DFT results

crystal & space group & case & theory & remark & result \\
\hline
amorphous In-Ga oxide (In:Ga = 3:1) & - & O atom (bonded to 2 In and 1 Ga; 3.88 Å from the defect) at interstitial H (charge -1; as a hydroxyl; nearest metals In at 2.6 Å, In at 2.7 Å, In at 2.8 Å, In at 2.9 Å and In at 3.1 Å) & r2SCAN meta-GGA & such values missed their lab check; a learned potential made the glass; it may ionize in a larger cell; metals trap two of the electrons, and in HSE06 such forms are almost never as stable as charge +1 & ¹⁷O quadrupolar coupling constant C_Q 5.55 MHz; EFG tensor asymmetry 0.65 \\
reaction MoF6(g) + 7 SiHCl3(g) → MoSi2(s) + 7/2 SiCl4(g) + 3/2 SiF4(g) + 7 HCl(g) & - & - & optB88-vdW//rev-vdW-DF2 & this method missed its lab check, putting depositions too far uphill & reaction energy (electronic) -1.47 eV; reaction free energy at 200 °C with each gas at 1 bar -3.59 eV; reaction free energy at 300 °C with each gas at 1 bar -4.01 eV; reaction free energy at 400 °C with each gas at 1 bar -4.43 eV \\
amorphous InGaZnO4 (cooled at 3 K/ps) & - & In atom (bonded to 6 O; 2.71 Å from the defect) at interstitial H (charge -1; as a hydroxyl; nearest metals Ga at 2.4 Å, Zn at 2.5 Å, Zn at 2.6 Å, In at 2.7 Å and In at 2.8 Å) & r2SCAN meta-GGA & not checked against measurements; a learned potential made the glass; metals trap two of the electrons, and in HSE06 such forms are almost never as stable as charge +1; includes a lasting rearrangement of the glass; without the cell's charged background, about 0.2 eV higher per unit of positive charge; with the core hole its sign may differ & initial-state In 1s core-level binding energy shift relative to the In average in the defect-free film -0.21 eV; In 1s binding energy shift without final-state effects, relative to the same atom in the absence of the defect -0.04 eV \\
CH2C(CH2)OH* → CH2C(CH2)O* + H* on Ir(111) & - & - & RPBE//rev-vdW-DF2 & not checked against measurements & ΔE of reaction with adsorbates at infinite separation -0.28 eV \\
S vacancy near the interface of an amorphous HfO2 layer on a MoS2 monolayer & - & in monolayer MoS2, 1.5 Å from interface 2, coordinated by 3 Mo & HSE06+D3(BJ) & one site in one model; shallow levels aren't counted; a broken-symmetry spin state & stable charge state with the Fermi level at the VBM of monolayer MoS2 1 e; most stable charge state for EF at the CBM of single-layer MoS2 -2 e \\
FNO adsorbed on hydroxylated α-Al2O3(0001), with 15.3 bridging OH per nm² & - & coverage 0.73 per nm², intact & r2SCAN+rVV10 & - & surface deformation energy 0.15 eV; adsorbate preparation energy 0.20 eV; interaction energy between the deformed adsorbate and the deformed surface -1.00 eV; change in nonlocal dispersion energy on adsorption -0.17 eV; ZPE change on adsorption 0.04 eV; maximum harmonic frequency of the adsorbate 1992 cm⁻¹ \\
amorphous Si3N4 with 4.3 NH2 and 4.3 NH per 100 Å² of surface & - & reaction RuO4 → RuO4* (in which the surface's Si-N bond parts) at a full inhibitor layer of acetic acid (bound by AcOH + NH2* → C2H3O2* + NH3; 4.3 per nm²), less one molecule per cell,, 1.16 nm² supercell & optB88-vdW//r2SCAN+rVV10 & not checked against measurements; from a constrained structure, not a true saddle; its edge-sharing tetrahedra may be unusually reactive; one patch of a glass that a learned potential made; other bonds change too; the slab has a lower form; the true top may be higher & transition-state energy relative to the separated reactants 1.09 eV; activation energy Ea referenced to the adsorbed state 1.84 eV; ETS(inhibited) − ETS(uninhibited), each at its best site 0.90 eV \\
HO2 adsorbed on α-cristobalite SiO2(101) with 4.9 single silanols per nm² & - & coverage 0.61 per nm², intact & ωB97M-V//r2SCAN+rVV10 & the same calculation in r2SCAN+rVV10 missed its lab check & E_ads (negative for stable adsorption) -0.67 eV \\
dissociative electron attachment to gas-phase Zn(NiPr2) giving NiPr2⁻ and Zn & - & - & r2SCAN-D4//ωB97X-D3(BJ) & not checked against measurements & reaction threshold energy from thermochemistry at 0 K -0.10 eV \\
polar orthorhombic (Pca21) ZrO2 with Sr on 6.25% of the cation sites and compensating vacancies on 3.12% of the O sites & - & stress-free, one quasi-random Zr30Sr2O62 cell & DFT-LDA & not checked against measurements & ⟨ε∞⟩ 5.35 \\
F on O's site in amorphous Ga-Zn oxide (Ga:Zn = 1:1) & - & at an O site originally bonded to Ga at 1.84 Å, Ga at 1.86 Å, Zn at 1.94 Å & DD-PBE0 & a learned potential made the glass; not checked against measurements; one site in one model & (+/-) charge transition level below the CBM 0.11 eV \\
monoclinic HfO2 & P21/c & Au on Hf's site, net spin 1 μB at charge -2 and 0 μB at charge -3 & r2SCAN meta-GGA & it has rearranged away from the named sites; this method missed its lab check & (2-/3-) charge transition level above the VBM 2.82 eV; (2-/3-) charge transition level below the CBM 1.76 eV \\